CoGa3 in P42/mnm by r2SCAN meta-GGA → absorption of a small sphere in water (400 to 700 nm) 7.1 μm²/μm³, absorption of a small sphere in water (700 to 1350 nm) 4.9 μm²/μm³
CsRb3Tl2F6 in C2/m by r2SCAN meta-GGA → hole mass (along b) 3.0 m_e, hole mass (along c) 19 m_e
ZnPtIrHf in I4̄m2, no. 119 by r2SCAN meta-GGA → energy of formation -0.90 eV per atom
AuSiP in R3m, no. 160 by r2SCAN shifted to the HSE06 gap → refractive index at long wavelengths 3.40, electronic permittivity 11.5, refractive index at 589 nm 3.93, birefringence at long wavelengths 0.120, birefringence at 589 nm 0.038, onset of direct absorption at 1 per μm 1.64 eV
CdPdPr in P6̄2m, no. 189 by r2SCAN meta-GGA → mean Bader charge (Pr) 1.46 e, mean Bader charge (Pd) -1.21 e, mean Bader charge (Cd) -0.25 e
Li8ThO6 in R-3 by r2SCAN meta-GGA → field gradient Vzz (Th) -42.7 ×10²¹ V/m², field gradient's asymmetry (Th) 0.00, quadrupole coupling size (Th) 3211 MHz, highest NQR line (Th) 963 MHz, field gradient Vzz (O) -2.65 ×10²¹ V/m², field gradient's asymmetry (O) 0.27
Sc2O2BrCl in Pmm2 by r2SCAN+rVV10 → electron mass within layers 1.2 m_e, electron density of states mass 3.8 m_e, effective density of conduction states at 300 K 1.8e+20 per cm³, distance to the next conduction band 0.15 eV, hole mass 1.7 m_e, hole mass within layers 1.1 m_e
AuRh₂Si₄ in R3̄m, no. 166 by r2SCAN meta-GGA → resistivity times mean free path along worst axis 21.5 ×10⁻¹⁶ Ω m²
CeTiGe in I4/mmm by r2SCAN meta-GGA → resistivity times mean free path along worst axis 119 ×10⁻¹⁶ Ω m², spin polarisation of current 21 %
1T'-WTe2 in P21/m by r2SCAN+rVV10 → bulk modulus 42 GPa
Ag(C₆H₆N₄)(PF₆) in P1̄, no. 2 by r2SCAN+rVV10 → energy of formation -0.85 eV per atom
WCrF₆ in R3̄, no. 148 by r2SCAN+U → nearest neighbours (Cr–F) 1.91 Å, nearest neighbours (W–F) 2.07 Å
Zn₃Ir₂Sr in Cmcm, no. 63 by r2SCAN meta-GGA → interband ε2 (0.5 eV) 75, interband ε2 (0.75 eV) 51, interband ε2 (1 eV) 30, interband ε2 (1.25 eV) 17, interband ε2 (1.5 eV) 14, interband ε2 (2 eV) 13
CdIn2Se4 in I-42m by r2SCAN+rVV10 → electron density of states mass 0.14 m_e, effective density of conduction states at 300 K 1.3e+18 per cm³, distance to the next conduction band 1.73 eV, hole mass 0.65 m_e, hole density of states mass 1.7 m_e, effective density of valence states at 300 K 5.4e+19 per cm³
Ga₂TeSe₂ in I4₁md, no. 109 by r2SCAN + SOC → r2SCAN gap with the coupling 1.88 eV
CsSBr₂ in C2, no. 5 by r2SCAN+rVV10 → volume 41.9 Å³ per atom
Cu₁₁NiLa in C2/m, no. 12 by r2SCAN meta-GGA → interband ε2 (3 eV) 13, interband ε2 (5 eV) 5.7
C₁₉H₁₁N₃ in P1̄, no. 2 by r2SCAN+rVV10 → mean Bader charge (C) 0.15 e, mean Bader charge (H) 0.08 e, mean Bader charge (N) -1.26 e
Co₂SrSbF₈ in P1̄, no. 2 by r2SCAN+U → shear modulus 26.0 GPa, Young's modulus 68.2 GPa, Poisson ratio 0.31, density 4.80 g/cm³, hydrostatic bulk modulus 54.9 GPa, universal anisotropy index 1.1
Nb₃In₂Se₄S₂ in P6̄m2, no. 187 by r2SCAN+rVV10 → interband ε2 (3 eV) 13, interband ε2 (5 eV) 11
Pt₄Sr₃As₄ in Immm, no. 71 by r2SCAN meta-GGA → interband ε2 (0.5 eV) 40, interband ε2 (0.75 eV) 28, interband ε2 (1 eV) 21, interband ε2 (1.25 eV) 24, interband ε2 (1.5 eV) 21, interband ε2 (2 eV) 12
RaTcF6 in R-3m by r2SCAN meta-GGA → electrons per atom (filled shells, Tc 4d) 4.5, band centre from the valence band top (filled shells, Tc 4d) -3.40 eV, electrons per atom (filled shells, F 2p) 5.6, band centre from the valence band top (filled shells, F 2p) -4.18 eV
In₂Hf₄BN in P3̄m1, no. 164 by r2SCAN meta-GGA → reflectance (450 nm) 48 %, reflectance (550 nm) 53 %, reflectance (633 nm) 54 %, reflectance (650 nm) 54 %
AlCuTm in P6̄2m, no. 189 by r2SCAN meta-GGA → volume 18.2 Å³ per atom